Within MACE-MPA-0 (machine-learned potential), rhombohedral Hg₇Se₄Te₃ (R3m) is found to have a volume of 26.7 Å³/atom.

Within HSEsol+SOC, TaAuZn2 (Fm-3m) is found to have a volume of 15.2 Å³/atom.

Within rVV10, trigonal TaMoSe₂Te₂ (P3m1) (ε_biax = +0.8% in the (0001) plane) is found to have a volume of 25.1 Å³/atom.

CdB2GeO6 (R-3) was studied in SCAN+rVV10, where its volume equals 9.6 Å³/atom.

tetragonal ZrTiAg (P4/nmm) was studied in MACE-MPA-0 (machine-learned potential), where its volume equals 19.3 Å³/atom.

hexagonal KBrCl₂ (P6₃/mmc) was studied in r2SCAN, where its volume equals 40.2 Å³/atom.

orthorhombic In₄AlP₄Sb (Imm2) (uniaxially strained by +0.75% along [010]) was studied in PET-OMAD-S (machine-learned potential), where its volume equals 26.0 Å³/atom.

Within SevenNet-0 (machine-learned potential), rhombohedral SrCa₃S₄ (R-3m) is found to have a volume of 24.4 Å³/atom.